Ho<sub>3</sub>Ge<sub>4</sub>Si [P-62c]; r2SCAN meta-GGA; formation energy from the elements -0.76 eV/atom
RbSH [P2<sub>1</sub>/m], (110) facet; r2SCAN+rVV10; γ<sub>surf</sub> 0.18 J/m2
Ca<sub>7</sub>Cu<sub>16</sub>CrS<sub>16</sub> (calcium copper chromium sulfide) [C2/m]; r2SCANh; net spin moment 0.10 μ_B/atom
Ta<sub>2</sub>Hf<sub>3</sub>Ge<sub>3</sub>C [P6<sub>3</sub>/mcm]; r2SCAN meta-GGA; crystal density 12.95 g/cm³; energy above the convex hull of competing phases -60 meV atom⁻¹; cohesion energy 6.82 eV/atom; density of states at the Fermi level 0.12 per eV per atom
Fe<sub>4</sub>CoAl<sub>2</sub> intermetallic [R-3m], (11-20) facet; r2SCAN meta-GGA (remark: on (11−20), nearest to Co and Fe); r2SCAN energy of NH<sub>3</sub> fragments coadsorbed on neighboring sites -1.09 eV
Ni<sub>20</sub>Sn<sub>3</sub>B<sub>6</sub> (nickel tin boride) [Fm-3m], (111) facet, nonmagnetic calculation; RPBE; γ<sub>surf</sub> 1.41 J/m2
Zr<sub>15</sub>WO<sub>32</sub> (zirconium tungsten oxide) [I-42m]; HSE06 hybrid DFT; calculated band gap 2.58 eV
Sr<sub>2</sub>ZnSi (strontium zinc silicide) [P2<sub>1</sub>/m]; r2SCAN meta-GGA; atomic volume 29.5 A^3/atom
Ba<sub>3</sub>Al<sub>2</sub>P<sub>4</sub> (barium aluminum phosphide) [Pnma], (101) facet; r2SCAN meta-GGA; IP 2.61 eV
AlBiTeO<sub>6</sub> [P-31c]; r2SCAN+rVV10; weighted surface energy γ̄ (Wulff shape) 1.12 J/m2; fraction of the Wulff shape covered by the predominant {hkl} family 62 %; flatness of the minimum-surface-energy crystal shape 1.22; degree of elongation of the equilibrium particle shape 1; equilibrium morphology sphericity 0.937; formation energy ΔE<sub>f</sub> for a 5 nm crystallite -1.788 eV/atom
Pd<sub>3</sub>Te<sub>8</sub> (palladium telluride) [R-3], (01-12) facet; r2SCAN meta-GGA; γ<sub>surf</sub> 0.32 J/m2
Hf8C2N3 [C2/m], (20-1) surface; the study of adsorption in HSE06 (starting from r2SCAN's structures); adsorption energy E<sub>ads</sub> of H at the HSE06 level -1.27 eV; adsorption energy E<sub>ads</sub> of N at the HSE06 level -2.34 eV; HSE06 adsorption energy of H relative to that of N 1.07 eV
MgCu<sub>2</sub>SiTeSe<sub>3</sub> [Cm]; HSE06 hybrid DFT; net spin moment 0.00 μ_B/atom
fcc Cu, (311) facet; r2SCAN+rVV10; γ<sub>surf</sub> 2.15 J/m2 [lab value: Cu (Fm-3m): mean surface energy = 1.65 J/m² (solid-vapor)]
B<sub>2</sub>CS [I-42d]; r2SCAN+rVV10; net spin moment 0.00 μ_B/atom
TlAgO<sub>2</sub> (thallium silver oxide) [R-3m]; HSE06 hybrid DFT; calculated band gap 0.35 eV